[GGA-PBEsol] W2MoSi6 (space group C222), ε_[100] = +3%, uniaxial: energy relative to the unstrained cell = 13.67 meV/atom, uniaxial stress, positive in tension = 10.71 GPa
[PET-OMAD-S (machine-learned potential)] zinc-blende gallium mononitride (space group F-43m), ε_[001] = +2.4%, uniaxial: energy relative to the unstrained cell = 3.384 meV/atom, uniaxial stress, positive in tension = 4.121 GPa